DFT results

(HfO2)0.817(Nb2O5)0.183 glass was studied in r²SCAN+rVV10 (remark: a learned potential made the glass), where its density equals 7.781 g/cm³, its Young's modulus equals 131 GPa, its mean coordination of the cations equals 6.30, its mean bond length equals 2.074 Å and its formation energy equals -3.42 eV/atom.
glassy Ni66Pd17P17 was studied in DFT-r2SCAN (remark: a learned potential made the glass), where its density equals 8.904 g/cm³, its mean coordination equals 11.8, its mean bond length equals 2.512 Å and its formation energy equals -0.194 eV/atom.
Within r²SCAN+rVV10, (Ta2O5)0.25(BaO)0.387(TiO2)0.212(GeO2)0.15 glass (remark: a learned potential made the glass) is found to have a density of 6.151 g/cm³, a Young's modulus of 64.4 GPa, a mean coordination of the cations of 6.21, a mean bond length of 2.292 Å and a formation energy of -3.07 eV/atom.
Within a learned potential, (MgO)0.581(Al2O3)0.163(SiO2)0.256 glass is found to have a density of 2.787 g/cm³, a number density of 83.13 atoms/nm³ and a mean coordination of the cations of 4.464.